Computed values

We ran DFT (PBEsol) on Pd₅Co₂Fe [Pm] and found that its mean bond length at the Pd site for 12-fold coordination is 2.685 angstrom.